* RbAcTe2 (P63/mmc): r²SCAN lowest zone-center optical phonon frequency (negative if imaginary) 22.53 cm-1, mean electronic dielectric constant ε_∞ 5.024, isotropically averaged refractive index n(λ → ∞) 2.241, birefringence n_∥ − n_⊥ relative to the optic axis -0.247
* CaYAu2Ge2 (P-3m1): PET-OMat-S (machine-learned potential) bulk modulus B 67 GPa